Ti3AlSi3O12N in R3, temperature: 300 / r2SCAN / highest principal lattice thermal conductivity (LTC) at 300 K from an r2SCAN phonon BTE calculation: 9.97 W/m-K / direction-averaged phonon thermal conductivity of the isotopically pure crystal at 300 K from the Boltzmann transport equation with r2SCAN: 8.64 W/m-K / τ_4ph⁻¹/τ_tot⁻¹ for heat-carrying modes (r2SCAN-BTE, T = 300 K): 3.0 % / MFP below which phonons contribute 50% of κ_lat at 300 K (r²SCAN, BTE): 65.8 nm / r2SCAN-BTE κl ∥ a at 300 K: 7.93 W/m-K / κ_lat,b (300 K, BTE, r2SCAN): 7.93 W/m-K
YMoN3 in C2/c / r2SCAN / highest principal lattice thermal conductivity (LTC) at 300 K from an r2SCAN phonon BTE calculation: 8.63 W/m-K